According to r2SCAN+D3(BJ), AlIn4P3As2 (space group I-4m2) has a mean electron effective mass of 0.08 electron masses.
At the LDA+U level, MnSrTeO6 (space group P312) shows a largest spin moment on one atom of 3.013 μB.
At the DFT (PBEsol) level, Pd7CuAs2 (space group I4/mmm) (remark: doubtful: it relaxed to a cell whose proportions differ from the given one's by over 8%) shows a density of states within about 0.4 eV of the Fermi level of 0.489 states/eV per atom.
According to r2SCAN+SOC, LiPdH (space group P4/mmm) (remark: doubtful: it includes the strain energy of another functional's geometry) has a formation energy of -0.40 eV per atom.
According to hybrid DFT (HSE06), the (11-20) surface plane of BiLuO3 (space group R3c) (film thickness 5.9 Å) has a computed smallest direct gap of 4.297 eV.
According to hybrid DFT (HSE06), an O_i^0 center in AlGa2In3Sb6 (space group P2) (24 atoms per supercell, pure elements as reference) (remark: doubtful: it includes the strain energy of another functional's geometry) has a formation energy of -1.98 eV.
At the TM level, an Al_Ga^0 center (site 3 of 3) in AlGaPSb (space group P3m1) (48 atoms per supercell, pure elements as reference) (remark: doubtful: it includes the strain energy of another functional's geometry) shows a formation energy of 0.02 eV.
At the DFT (PBEsol) level, the (11-20) surface plane of Cu2Ca2AsSb (space group P-6m2) (film thickness 4.3 Å) shows an ionization potential of 4.00 eV.
At the DFT (r2SCAN) level, the (100) surface of GeSi5 (space group Pmn21) (7.7 Å film, hydrogen-capped) shows an electron affinity of 3.40 eV.
According to DFT (r2SCAN), RaCd2Sb2 (space group P-3m1) has a lattice constant a of 4.850 Å and a lattice constant c of 8.360 Å.
According to HSE06+D3(BJ), NpSeO5 (space group P21/m) has a largest spin moment on one atom of 0.830 μB.
According to DFT (r2SCAN), a W_Mo center (8-fold site) in a sheet of MoSTe (1 in every 12 substituted) has an ionization potential of 5.32 eV.
According to DFT (r2SCAN), a Si_Al center in Al6Ge5 (space group R-3c) (1 in every 24 substituted) has a computed widest gap near the Fermi level of 0.455 eV and a computed gap between filled and empty levels of 0.000 eV.
According to hybrid DFT (HSE06), a Ga_Sb center in skutterudite Ru4SrSb12 (1 in every 24 substituted) has a substitution energy of 0.66 eV.
According to DFT (r2SCAN), zirconium pyrophosphate (ZrP2O7) (space group Pnnm) has a formation energy of -2.84 eV per atom.
At the vdW-DF3-opt2 level, a neutral H interstitial in Mg2RhIn3 (space group Pmma) (24-atom cell) shows a density of states within about 0.4 eV of the Fermi level of 0.318 states/eV per atom.
At the hybrid DFT (HSE06) level, Mg3Se2S (space group Pm) shows a mean distance from Se to its 4 nearest neighbours of 2.564 Å and a mean distance from S to its 4 nearest neighbours of 2.472 Å.
At the HSE12s level, the (100) surface of LaRhSn2 (space group Cmcm) (6.8 Å film) shows a computed band gap of 0.00 eV.
According to DFT (PBEsol), a V_Pt^0 center (5-fold site) in Ga4AuPt3Y2 (space group P-4m2) (30-atom host supercell) has a density of states within about 0.4 eV of the Fermi level of 0.551 states/eV per atom.
At the DFT (PBEsol) level, CrV2Ti2 (space group Fmmm) shows a density of states within about 0.4 eV of the Fermi level of 1.590 states/eV per atom.
According to hybrid DFT (HSE06), the (010) surface of Cs2S (space group Pnma) (13.2 Å film) has an ionization potential of 3.19 eV.
According to DFT-LDA, Ag3Au2 (space group Fdd2) has a computed band gap of 0.00 eV.
At the DFT (r2SCAN) level, the (001) surface plane of MoZr2Ge6 (space group C222) (film thickness 20.6 Å) shows a mean distance to the nearest neighbour of 2.680 Å, a distance between the film's outermost nuclei of 18.44 Å and a shortest distance between two atoms of 2.621 Å.
According to SOGGA, Al substituting for Mo in γ-MoC (space group P-6m2) (1 in 18) has a density of states within about 0.4 eV of the Fermi level of 0.323 states/eV per atom.